DFT results

TaVMoIr [F-43m] | SCAN | density of states within about 0.2 eV of the Fermi energy 0.810 states/eV per atom | mean Fermi velocity ⟨vF⟩ 3.363 10⁵ m/s
YCoIn5 [P4/mmm] | DFT (LDA) | density of states within about 0.2 eV of the Fermi energy 0.376 states/eV per atom
Ca2ZnNi2 [Immm] | DFT-r2SCAN | density of states within about 0.2 eV of the Fermi energy 0.497 states/eV per atom
Ta2WRh [Fm-3m] | DFT-HSE06 | density of states within about 0.2 eV of the Fermi energy 0.758 states/eV per atom | mean Fermi velocity ⟨vF⟩ 4.105 10⁵ m/s | Voigt–Reuss–Hill shear modulus 109.5 GPa | isotropic Young's modulus in the Voigt–Reuss–Hill (VRH) scheme 288.1 GPa | C11 416.9 GPa | C12 183.7 GPa